Crystal, Space group, System, Method, Remark, Result
L21 AlCo2Ti, -, "substitutional molybdenum impurity at the cobalt site (Mo_Co), 1 in 16", DFT-r2SCAN, doubtful, ΔE_sub 1.7 eV
cubic MoPdTi2, "Fm-3m, no. 225", "neutral palladium-site vacancy (V_Pd), 32-atom cell, from the pure elements", r2SCAN+SOC, -, E_form 3.6 eV
orthorhombic CoGeNb, "Pnma, no. 62", "(001) slab, 10.6 Å film", HSE03, -, work function 4.0 eV
tetragonal Ga3RhSr, "I4mm, no. 107", -, DFT-r2SCAN, -, volume 20 Å³/atom
trigonal Co3Fe2Ge, "P-3m1, no. 164", -, DFT-PBEsol, -, lowest optical-branch frequency at the BZ center (negative for an imaginary mode) 157.4 cm-1
H2INa3, -, "thin film exposing the (100) face, about 9 Å thick (on the ordered crystal's own axes)", DFT-HSE06, -, valence band maximum below the vacuum level 5.4 eV
orthorhombic Al3As4Ga2P, "Imm2, no. 44", -, LAK, -, directionally averaged hole effective mass (harmonic mean) 0.259 m_0
RbBaBr3, Pmmn, "(100) surface, 9.8 Å film", PBEsol+D3(BJ), -, calculated band gap 4.0 eV
triclinic NbRh5ScZr5, "P1, no. 1", far pair, DFT-HSE06, doubtful: it includes the strain energy of another functional's geometry, binding energy Eb of the defect pair (negative for attraction) -0.127 eV
tetragonal Ni4Re, "I4/m, no. 87", -, DFT-HSE06, -, density of states within about 0.4 eV of the Fermi energy 0.417 states/eV per atom
monoclinic Mo6Ta9V, "Cm, no. 8", far pair, MS-PBEl, -, density of states within about 0.4 eV of the Fermi energy 0.907 states/eV per atom
Cu2MnGaSe4, I-42m, "neutral Cu-on-Mn antisite, 32-atom cell", PBEsol+DMFT, -, maximum long-time d-shell magnetic moment in the paramagnetic phase 4.309 μ_B; largest unscreened (instantaneous) d-shell local moment 4.373 μ_B
monoclinic Ba2LaO3, "C2/m, no. 12", -, AM05, -, calculated band gap 0.0 eV
α-ferrous molybdate, -, "neutral iron self-interstitial (Fe_i), 24-atom cell, from the pure elements", DFT-r2SCAN, doubtful, E_form 1.8 eV
tetragonal As2CsKMg2, "P4mm, no. 99", -, DFT-HSE06, -, calculated band gap 1.7 eV
orthorhombic Al3CuRu2, "Cmmm, no. 65", -, DFT-PBEsol, -, bulk elastic modulus 188 GPa
La2CuZn4Ga3, P-4m2, "neutral Ga vacancy (4-fold site), 30-atom cell, from the pure elements", DFT-PBEsol, -, E_form 1.7 eV
rhombohedral Al5As4In2P3, "R3m, no. 160", "substitutional tellurium impurity at the phosphorus site (Te_P) (next to 4 Al), 1 in 9", PET-OMat-S+D3(BJ) (machine-learned potential), -, ΔE_sub 0.7 eV
tetragonal Ag5MgSc4, "P4/mmm, no. 123", "(101) slab, 9.8 Å film", DFT-r2SCAN, -, density of states within about 0.2 eV of the Fermi energy 0.823 states/eV per atom
orthorhombic HgTe2Zn, "Pmn2_1, no. 31", "(100) slab, 8.9 Å film", Stillinger-Weber (force field), -, surface energy 0.6 J m-2
CsRbHg2, P-1, -, PET-MAD-S 1.6 (machine-learned potential), -, Debye characteristic temperature from elastic data 87.28 K
tetragonal BrK3O, "P4/mbm, no. 127", "(100) slab, 14.5 Å film", DFT-PBEsol, -, calculated band gap 0.7 eV
HgTe, F-43m, "Co substituting for Hg, 1 in 16", DFT-PBEsol, "doubtful: the moment doesn't fit the electron count, so bands are partly filled on this k-mesh", calculated HOMO-LUMO gap 0.000 eV
orthorhombic Au2Nb, "Cmcm, no. 63", "(001) slab, 9.6 Å film", DFT-PBEsol, "doubtful: the cells may differ in a second way, such as a distortion that only some of them made, so their differences needn't come from the stated change", surface energy 1.2 J m-2
orthorhombic molybdenum(III) iodide (MoI3), "Pmmn, no. 59", "substitutional bromine impurity at the iodine site (Br_I) (site 2 of 4), 1 in 24", RS-DDH, -, calculated widest DOS gap near the Fermi level EF 2.400 eV; calculated HOMO-LUMO gap 2.400 eV; M_tot per cell 0.000 μ_B; maximum local spin moment 2.235 μ_B
orthorhombic Ga3SiV2, "Fdd2, no. 43", -, DFT-PBEsol, -, volume 16 Å³/atom
LiCdBO3, P-1, "(110) surface, 13.1 Å film", DFT-PBEsol, -, conduction band minimum below the vacuum level 2.8 eV
orthorhombic Al4PtRu3, "Pmmm, no. 47", "substitutional silicon impurity at the aluminum site (Si_Al) (next to 6 Al and 8 Ru), 1 in 16", DFT-r2SCAN, -, ΔE_sub -0.2 eV
rhombohedral AlNb2Ru4Ti, "R-3m, no. 166", -, r2SCAN+SOC, -, density of states within about 0.4 eV of the Fermi energy 0.516 states/eV per atom
ScSnO2, R-3m, "neutral Sc vacancy, 28-atom cell", DFT-r2SCAN, -, mean outward displacement of first-shell atoms from the defect site 0.323 Å; maximum host-atom displacement 0.323 Å
cubic PtRhV6, "Pm-3, no. 200", "substitutional iron impurity at the rhodium site (Fe_Rh), 1 in 4", PET-OMat-S (machine-learned potential), -, ΔE_sub 0.6 eV
tetragonal Al3CoPd2, "P4/mmm, no. 123", "(110) slab, 8.2 Å film", DFT-r2SCAN, -, work function 4.9 eV